First-principles data

crystal, space group, system, theory, remark, result
NbIr3, Pm-3m, "Zn substituting for Nb, 1 in 8", OFR2, -, density of states within about 0.4 eV of the Fermi level 0.529 states/eV per atom
rock-salt InAs, Fm-3m, "neutral Ag interstitial, 32-atom cell", DFT-HSE06, doubtful, density of states within about 0.4 eV of the Fermi level 0.410 states/eV per atom
VMoO5 (vanadyl molybdate), #85, "Mo-site La (La_Mo), 1 in 4", DFT-HSE06, -, density of states within about 0.4 eV of the Fermi level 0.087 states/eV per atom; spin polarisation near the Fermi level 85.30 %; net spin moment of the cell 1 μB; largest spin moment on one atom 0.156 μB
La5In3O, #69, "In-site Pb (Pb_In) (9-fold site), 1 in 12", DFT-r2SCAN, -, density of states within about 0.4 eV of the Fermi level 0.845 states/eV per atom
Pd2InO4, #15, "In-site Ga (Ga_In), 1 in 4", HSEsol, -, density of states within about 0.4 eV of the Fermi level 0.083 states/eV per atom
La2MnPt4Si3, #115, "neutral native La interstitial (La_i), 30-atom cell", DFT-PBEsol, not the ground state, density of states within about 0.4 eV of the Fermi level 0.523 states/eV per atom; spin polarisation near the Fermi level -9.83 %; net spin moment of the cell 11.02 μB; largest spin moment on one atom 3.495 μB
VPt7Ge2, I4/mmm, "Ti substituting for V, 1 in 5", r²SCAN+rVV10, -, density of states within about 0.4 eV of the Fermi level 0.481 states/eV per atom; spin polarisation near the Fermi level 26.27 %; net spin moment of the cell 6.372 μB; largest spin moment on one atom 1.663 μB
Mg2TiSn, P4/mmm, "neutral N interstitial, 32-atom cell", HISS, -, density of states within about 0.4 eV of the Fermi level 0.410 states/eV per atom
Mg2Ga, #190, "Mg-site Sn (Sn_Mg) (13-fold site), 8.33% Sn", HSE12s, -, density of states within about 0.4 eV of the Fermi level 0.292 states/eV per atom
Sr2Pt3Sn, #166, -, DFT-r2SCAN, -, density of states within about 0.4 eV of the Fermi level 0.427 states/eV per atom
Cd3PbS4, #221, -, r²SCAN+rVV10, -, density of states within about 0.4 eV of the Fermi level 0.105 states/eV per atom; energy of mixing from PbS and CdS in the Fm-3m structure 61.46 meV/atom
NbSn2S6, -, two-dimensional crystal, DFT-HSE06, -, density of states within about 0.4 eV of the Fermi level 0.202 states/eV per atom